DFT results

## non-crystalline SiO2 with 4.1 surface OH groups per square nanometer, bis(acetylacetonato)dicarbonylruthenium adsorbed on a full inhibitor layer of bis(dimethylamino)dimethylsilane (bound by SiMe2(NMe2)2 + H* → SiC4H12N* + C2H7N; 2.1 per nm²), less one molecule per cell,, 1.45 nm² supercell, gas pressure 10 Pa
transition-state theory on optB88-vdW//r²SCAN+rVV10 results
remark: not checked against measurements; one patch of a glass that a learned potential made; the reference layer relaxed to a lower form; the slab has a lower form; with estimated vibrations
log10 of the fractional coverage of physisorbed or chemisorbed intact molecules in equilibrium with the gas at 250 °C, not counting reactions: -1.0